{"formula": "Cs2PbBr3F", "sg": "Immm, no. 71", "xc": "r2SCAN+rVV10 shifted to the HSE06 gap", "long-wavelength refractive index": 1.83, "clamped-ion dielectric permittivity ε(∞)": 3.36, "n at 589 nm": 1.90, "long-wavelength birefringence": 0.217, "optical birefringence at 589 nm": 0.292, "constringence": 15}
{"formula": "W2O2Te3Se4Cl8", "sg": "Cc, no. 9", "xc": "r2SCAN+U+rVV10 shifted to the HSE06 gap", "long-wavelength refractive index": 2.53, "clamped-ion dielectric permittivity ε(∞)": 6.42, "n at 589 nm": 2.99, "long-wavelength birefringence": 0.072, "optical birefringence at 589 nm": 0.330, "direct optical absorption onset E_onset at 1 μm⁻¹ [eV]": 1.67}
{"formula": "Li3BO3", "sg": "P21/c", "xc": "r2SCAN shifted to the HSE06 gap", "long-wavelength refractive index": 1.57, "clamped-ion dielectric permittivity ε(∞)": 2.48, "n at 589 nm": 1.59, "long-wavelength birefringence": 0.059, "optical birefringence at 589 nm": 0.061, "constringence": 72}
{"formula": "CoC2O4·4H2O", "sg": "P-1, no. 2", "xc": "r2SCAN+U+rVV10 shifted to the HSE06 gap", "long-wavelength refractive index": 1.58, "clamped-ion dielectric permittivity ε(∞)": 2.49, "n at 589 nm": 1.60, "long-wavelength birefringence": 0.236, "optical birefringence at 589 nm": 0.257, "constringence": 42}
{"formula": "SrAgSBr", "sg": "R-3m", "xc": "r2SCAN+rVV10 shifted to the HSE06 gap", "long-wavelength refractive index": 2.11, "clamped-ion dielectric permittivity ε(∞)": 4.45, "n at 589 nm": 2.21, "long-wavelength birefringence": 0.022, "optical birefringence at 589 nm": 0.036, "constringence": 12}
{"formula": "Tl6HgBr8", "sg": "R-3, no. 148", "xc": "r2SCAN+rVV10 shifted to the HSE06 gap", "long-wavelength refractive index": 2.23, "clamped-ion dielectric permittivity ε(∞)": 4.96, "n at 589 nm": 2.37, "long-wavelength birefringence": 0.008, "optical birefringence at 589 nm": 0.031, "constringence": 9.6}
{"formula": "Ba2CaPd3O6", "sg": "Fmmm, no. 69", "xc": "r2SCAN shifted to the HSE06 gap", "long-wavelength refractive index": 2.23, "clamped-ion dielectric permittivity ε(∞)": 4.97, "n at 589 nm": 2.32, "long-wavelength birefringence": 0.067, "optical birefringence at 589 nm": 0.080, "constringence": 17}
{"formula": "CaF2", "sg": "P42/mnm", "xc": "r2SCAN shifted to the HSE06 gap", "long-wavelength refractive index": 1.41, "clamped-ion dielectric permittivity ε(∞)": 1.98, "n at 589 nm": 1.41, "long-wavelength birefringence": 0.024, "optical birefringence at 589 nm": 0.025, "constringence": 100, "measured": "CaF2 (Fm-3m): refractive index = 1.4338 (polycrystal, at 589 nm, 297 K, hot-pressed, 99.998% dense, spectrometer), size of the birefringence = 0.0025 (evaporated film, from columnar microstructure, optic axis normal to film); CaF2 (fluorite, Fm-3m): electronic permittivity = 2.045"}
{"formula": "US2I2", "sg": "C2/m, no. 12", "xc": "r2SCAN+rVV10 shifted to the HSE06 gap", "long-wavelength refractive index": 2.17, "clamped-ion dielectric permittivity ε(∞)": 4.70, "n at 589 nm": 2.27, "long-wavelength birefringence": 0.137, "optical birefringence at 589 nm": 0.173, "direct optical absorption onset E_onset at 1 μm⁻¹ [eV]": 2.70}
{"formula": "TiVO4", "sg": "C2, no. 5", "xc": "r2SCAN+U shifted to the HSE06 gap", "long-wavelength refractive index": 2.36, "clamped-ion dielectric permittivity ε(∞)": 5.59, "n at 589 nm": 2.61, "long-wavelength birefringence": 0.194, "optical birefringence at 589 nm": 0.452, "direct optical absorption onset E_onset at 1 μm⁻¹ [eV]": 2.12}
{"formula": "La2ZnMoO6", "sg": "P-1, no. 2", "xc": "r2SCAN+U shifted to the HSE06 gap", "long-wavelength refractive index": 2.26, "clamped-ion dielectric permittivity ε(∞)": 5.11, "n at 589 nm": 2.28, "long-wavelength birefringence": 0.103, "optical birefringence at 589 nm": 0.107, "direct optical absorption onset E_onset at 1 μm⁻¹ [eV]": 1.94}
{"formula": "TlAgMoO5", "sg": "C2/c, no. 15", "xc": "r2SCAN shifted to the HSE06 gap", "long-wavelength refractive index": 2.15, "clamped-ion dielectric permittivity ε(∞)": 4.62, "n at 589 nm": 2.29, "long-wavelength birefringence": 0.150, "optical birefringence at 589 nm": 0.222, "direct optical absorption onset E_onset at 1 μm⁻¹ [eV]": 2.50}
{"formula": "LiTlPb2Cl6", "sg": "R3, no. 146", "xc": "r2SCAN shifted to the HSE06 gap + SOC", "long-wavelength refractive index": 2.03, "clamped-ion dielectric permittivity ε(∞)": 4.13, "n at 589 nm": 2.13, "long-wavelength birefringence": 0.027, "optical birefringence at 589 nm": 0.028, "constringence": 14}
{"formula": "PbS3", "sg": "P21/m, no. 11", "xc": "r2SCAN shifted to the HSE06 gap + SOC", "long-wavelength refractive index": 3.51, "clamped-ion dielectric permittivity ε(∞)": 12.4, "n at 589 nm": 3.49, "long-wavelength birefringence": 0.692, "optical birefringence at 589 nm": 0.224, "direct optical absorption onset E_onset at 1 μm⁻¹ [eV]": 0.70}
{"formula": "MgMnF5", "sg": "P21/c, no. 14", "xc": "r2SCAN+U shifted to the HSE06 gap", "long-wavelength refractive index": 1.48, "clamped-ion dielectric permittivity ε(∞)": 2.19, "n at 589 nm": 1.49, "long-wavelength birefringence": 0.080, "optical birefringence at 589 nm": 0.086, "constringence": 54}
{"formula": "Tb3WO6(BO3)", "sg": "P63, no. 173", "xc": "r2SCAN shifted to the HSE06 gap", "long-wavelength refractive index": 2.01, "clamped-ion dielectric permittivity ε(∞)": 4.05, "n at 589 nm": 2.05, "long-wavelength birefringence": 0.038, "optical birefringence at 589 nm": 0.044, "constringence": 37}